Computed values

La4N2Se2S [C2/m] by DFT-r2SCAN → percent change of axes for 1 percent of volume (a) 0.40, percent change of axes for 1 percent of volume (b) 0.27, percent change of axes for 1 percent of volume (c) 0.31